4H-carborundum was studied in G0W0+BSE, where its refractive index n at 589 nm with electron-hole interaction equals 2.682. In experiments on SiC (P63mc), the refractive index is 2.712 (4H).
CaIrO3-type Al2O3 in Cmcm (at 3 GPa) was studied in HSE06+BSE, where its refractive index n at 589 nm with electron-hole interaction equals 1.845. In the lab, Al2O3 (phase not stated) at ambient pressure shows a refractive index of 1.77 (approximate).
Within HSE06+BSE, C4H12F4O2Se2Sn2 in P-1, No. 2 (under 8 GPa) is found to have a refractive index n at 589 nm with electron-hole interaction of 2.185.
Zn3P2O8 in P-1, No. 2 (-2.25% [010] uniaxial strain, lateral dimensions fixed) was studied in G0W0+BSE, where its refractive index n at 589 nm with electron-hole interaction equals 1.765.
Within HSE06+BSE, MgSr2H6 in P-3m1, No. 164 (+2% [11-20] uniaxial strain) is found to have a refractive index n at 589 nm with electron-hole interaction of 2.361.
Within G0W0+BSE, SnZnNa2Se4 in I-42m, No. 121 (under 1 GPa) is found to have a refractive index n at 589 nm with electron-hole interaction of 2.824.
Within HSE06+BSE, Sr3In3Ge2TaO14 in P321, No. 150 is found to have a refractive index n at 589 nm with electron-hole interaction of 1.991.
AlN in Fm-3m (-2% uniaxial strain along [110]) was studied in HSE06+BSE, where its refractive index n at 589 nm with electron-hole interaction equals 2.354. As measured, unstrained AlN (P63mc) has a refractive index of 2.15 (infrared).
Within HSE06+BSE, AlGaMgS3Se in P1, No. 1 is found to have a refractive index n at 589 nm with electron-hole interaction of 2.466.
Within HSE06+BSE, Al2Si2O7 in P2_1/m, No. 11 is found to have a refractive index n at 589 nm with electron-hole interaction of 1.726. When Al2Si2O7 (high-pressure phase) is measured, the refractive index is 1.757 (at 589 nm, mean index, synthesised above about 100 kbar, possible OH content).
Within HSE06+BSE, Zn3SiSe2F6 in P-3m1 (on the lattice of Zn3SiS2F6) is found to have a refractive index n at 589 nm with electron-hole interaction of 2.115.
wolframite-type GaTaO4 in P2/c (+3% biaxial strain in the (001) plane, other dimensions held) was studied in HSE06+BSE, where its refractive index n at 589 nm with electron-hole interaction equals 2.281.